Formula, Symmetry, Theory, Mixing energy relative to InAsS3Se and InSbS3Se in the P1 structure [meV per atom]
In2SbAsS6Se2, P1, GGA-PBEsol, 2.218